{"compound": "monoclinic AgCrO2(SO4)", "space_group": "P21/m", "method": "r²SCAN+U", "magnetic moment [μB/atom]": 0.0}
{"compound": "MgFeSiO4", "space_group": "Imma", "method": "r²SCAN", "magnetic moment [μB/atom]": 0.0}